| formula | space group | theory | remark | result |
|---|---|---|---|---|
| MoCuAl4 | P4/mmm | MACE-MPA-0 (machine-learned potential) | doubtful: it relaxed to a cell whose proportions differ from the given one's by over 8% | C11 73.65 GPa; C12 129.0 GPa; C13 85.13 GPa; C33 148.5 GPa; C44 63.97 GPa |
| Zn3HgW2O8 | P1 | N12-SX | doubtful: it includes the strain energy of another functional's geometry | formation energy referenced to the C2/c phases of Zn2WO4 and Hg2WO4 -49.71 meV/atom |